First-principles data

Compound & Symmetry & Functional & Direct-transition absorption onset at α = 1 × 10⁴ cm⁻¹ [eV] & Computed absorption onset relative to the band gap [eV] & Direct-transition absorption onset at α = 10 × 10⁴ cm⁻¹ [eV] & Absorption coefficient at 589 nm from direct transitions [per μm] & Maximum theoretical PV efficiency for a 0.5-micrometer-thick absorber (direct absorption only) [%] \\
\hline
C2H12F5N6Sb & C2/m & r2SCAN+rVV10 shifted to the HSE06 gap & 6.43 & 0.15 & 6.65 & 0.00 & 0.0 \\
Ca(NH3BH3)2(BH4)2 & Aea2 & r2SCAN+rVV10 shifted to the HSE06 gap & 7.14 & 0.06 & 7.39 & 0.00 & 0.0 \\
NaMnCrF6 & P321 & r2SCAN+U shifted to the HSE06 gap & 5.23 & 0.33 & 6.39 & 0.00 & 0.0 \\
C13H19NO4S & P21 & r2SCAN+rVV10 shifted to the HSE06 gap & 4.98 & 0.11 & 7.42 & 0.00 & 0.0 \\
Tl5ICl4 & C2/m & r2SCAN+rVV10 shifted to the HSE06 gap & 2.94 & 0.06 & 3.77 & 0.00 & 5.1 \\
Na2VCl5 & C2/m & r2SCAN+U+rVV10 shifted to the HSE06 gap & 3.01 & 0.03 & 4.14 & 0.00 & 1.5 \\
Tl(NH3)2F & C2/c & r2SCAN+rVV10 shifted to the HSE06 gap & 4.36 & 0.22 & 4.84 & 0.00 & 0.0 \\
Na4Fe3AlO8 & P1 & r2SCAN+U shifted to the HSE06 gap & 4.74 & 0.01 & 4.84 & 0.00 & 0.0 \\
Ba2ScO3F & P4/nmm & r2SCAN shifted to the HSE06 gap & 5.74 & 0.74 & 6.05 & 0.00 & 0.0 \\
RbLuZnS3 & Cmcm & r2SCAN+rVV10 shifted to the HSE06 gap & 3.83 & 0.14 & 4.49 & 0.00 & 0.2 \\
Cs2Hg3Br8 & C2/m & r2SCAN+rVV10 shifted to the HSE06 gap & 3.77 & 0.15 & 4.07 & 0.00 & 0.3 \\
BaSrMn2O5 & P4/mmm & r2SCAN+U shifted to the HSE06 gap & 3.14 & 0.28 & 3.59 & 0.00 & 3.0 \\
PbHClF2 & P2_1/m & r2SCAN shifted to the HSE06 gap + SOC & 4.79 & 0.13 & 4.97 & 0.00 & 0.0 \\
Cd3NpO6 & R-3 & r2SCAN shifted to the HSE06 gap & 4.16 & 0.43 & 4.30 & 0.00 & 0.1 \\
AgScP2S6 & P-31c & r2SCAN+rVV10 shifted to the HSE06 gap & 3.00 & 0.04 & 3.18 & 0.00 & 4.5 \\
C11H8FNO & P-1 & r2SCAN+rVV10 shifted to the HSE06 gap & 3.52 & 0.11 & 3.59 & 0.00 & 1.1 \\
SnGeVO6 & P4_2nm & r2SCAN+U shifted to the HSE06 gap & 3.96 & 0.83 & 4.19 & 0.00 & 0.9 \\
Mg5NiO6 & C2/m & r2SCAN+U shifted to the HSE06 gap & 5.70 & 0.06 & 6.19 & 0.00 & 0.0 \\
Rb2O2H2SeCl4 & Cmc2_1 & r2SCAN shifted to the HSE06 gap & 4.08 & 0.29 & 4.11 & 0.00 & 0.0 \\
Ag5Cu3HP4O16 & C2/c & r2SCAN shifted to the HSE06 gap & 3.07 & 0.08 & 3.30 & 0.00 & 3.8 \\
NaYP2S6 & P-1 & r2SCAN shifted to the HSE06 gap & 3.75 & 0.18 & 4.19 & 0.00 & 0.5 \\
GdYI6 & C2 & r2SCAN+rVV10 shifted to the HSE06 gap & 3.57 & 0.21 & 4.19 & 0.00 & 1.0 \\
Sr6YMn(BO3)6 & P-1 & r2SCAN+U shifted to the HSE06 gap & 3.87 & 0.85 & 4.05 & 0.00 & 0.2 \\
LiTlGeF6 & P312 & r2SCAN shifted to the HSE06 gap & 6.44 & 0.22 & 6.46 & 0.00 & 0.0 \\